Calculated properties

| formula | symmetry | method | shear modulus [GPa] | Young's modulus [GPa] |
|---|---|---|---|---|
| In7Rh5 | I4mm | r2SCAN | 37 | 101 |
| SnFeLaCaO6 | Pc | r2SCAN | 80 | 207 |